DFT results

At the r2SCAN meta-GGA level, AgPdTi₄ (Cmmm) shows an a-axis lattice constant of 4.151 Å, a lattice parameter b of 11.49 Å, a unit-cell edge length c of 4.155 Å, a ρ_calc of 6.797 g/cm^3 and an average nearest-neighbor distance of 2.809 Å.
According to r2SCAN meta-GGA, GaIn₃ScN₅ (R3m) has an a-axis lattice constant of 3.449 Å, a unit-cell edge length c of 42.25 Å, a ρ_calc of 6.055 g/cm^3 and an average nearest-neighbor distance of 2.075 Å.